Computed values

Q: What does DFT-PBE give for Cs2Zn3ZrF12 (cesium zinc zirconium fluoride) (R-3m)?
A: The cell volume per atom is 18 A^3/atom.

Q: What does DFT-PBEsol give for trizinc diantimonide (Pn-3m)?
A: The cell volume per atom is 24 A^3/atom.

Task: estimate the DFT-PBE result for GaYN2 (gallium yttrium nitride) (P3m1).
Answer: cell volume per atom 15 A^3/atom

Q: What does DFT (LDA) give for ordered Ga0.75Al0.25P0.75As0.25 (Cm) ((001) in-plane biaxial strain of -1.5%)?
A: The cell volume per atom is 20 A^3/atom.

Q: What does DFT-PBEsol give for Hf2NbVO8 (Cmm2)?
A: The cell volume per atom is 12 A^3/atom.

Task: estimate the PET-OMat-S (machine-learned potential) result for TiTaPt2Si4 (titanium tantalum platinum silicide) (P2/m).
Answer: cell volume per atom 15 A^3/atom

Task: estimate the PET-MAD-S 1.6 (machine-learned potential) result for Ge3Si3N8 (Imm2) (-0.75% biaxial strain in the (001) plane).
Answer: cell volume per atom 9 A^3/atom

Q: What does DFT-PBE give for rocksalt caesium bromide (Fm-3m) ((001) in-plane biaxial strain of -1.5%)?
A: The cell volume per atom is 49 A^3/atom.